First-principles data

Calculations on the Cs2Cd2O3(001) surface [No. 12] with r2SCAN+rVV10 yield an E_vac − E_VBM of 2.94 eV.

Calculations on Ge grown at 700 °C and doped with Ga to 10^20.05 cm⁻³ with HSE (25% exact exchange in Si, 33% in Ge) defect energies in mass action (remark: in holes, at the solubility limit) yield a log₁₀(doping limit/cm⁻³) of 20.56.